{"compound": "gaseous RhF6", "system": "10 Pa in 100 Pa of N2", "method": "unimolecular rate theory on CCSD(T)//PBE0-D3(BJ)", "remark": "the same calculation in ωB97M-V missed its lab check on main-group rates; faster routes may be missing; the program warned about an electronic state", "lg(k_upper / s⁻¹) at 100 °C, one-step unimolecular decomposition, sum over channels": -6.2, "lg(k_upper / s⁻¹) at 200 °C, one-step unimolecular decomposition, sum over channels": -1.9, "lg(k_upper / s⁻¹) at 300 °C, one-step unimolecular decomposition, sum over channels": 0.7, "lg(k_upper / s⁻¹) at 400 °C, one-step unimolecular decomposition, sum over channels": 2.3, "minimum possible temperature for the overall single-step unimolecular decomposition rate to reach 0.01 s⁻¹ [°C]": 200}